{"formula": "4H-silicon carbide", "sg": "P63mc, #186", "case": "substitutional zinc on the silicon site, 2b site, CN = 4 (C), d_avg = 1.89 Å", "xc": "HSE06", "shortest Zn–C bond length, q = +1 [Å]": 2.05, "distance of the Zn atom from the lattice site, charge +1 [Å]": 0.02, "shortest Zn–C bond length, q = 0 [Å]": 1.97, "distance of the Zn atom from the lattice site, charge 0 [Å]": 0.07, "shortest Zn–C bond length, q = -1 [Å]": 2.00, "distance of the Zn atom from the lattice site, charge -1 [Å]": 0.08}